First-principles data

[r²SCAN] Pt₅GaSi [P4/mmm]: average vacancy-set energy = 0.77 eV
[DD-r2SCANH with spin-orbit coupling] Cu₂BeSiSe₄ [I4̄2m]: E_g^dir − E_g (DD-r2SCANH) = 0.04 eV
[r²SCAN] ZrMnGe2 [Pbam]: formation enthalpy = -0.55 eV per atom
[r2SCAN+rVV10] CuRuO₄ [Pnc2]: max. atomic moment = 1.04 μ_B, J_s = 0.00 T, modulus of the electron spin polarization P(E_F) = 0.00 %
[RPBE] SrAg₂GeTe₄(010) slab [I222] (remark: relaxed again to a b axis 12% longer than its try's): RPBE adsorption energy of H = 0.99 eV
[r²SCAN] Sc₂Ni₆Ge(111) slab [C2/m], NM calculation: WF = 3.25 eV
[HSE06] Rb₂₄La₇YSb₁₆O₄₈ [P3̄m1]: calculated VBM–CBM gap = 4.00 eV
[r²SCAN] Zn8Ge4Si4SbP15 [P1], (1-31) surface: surface energy = 0.90 J/m2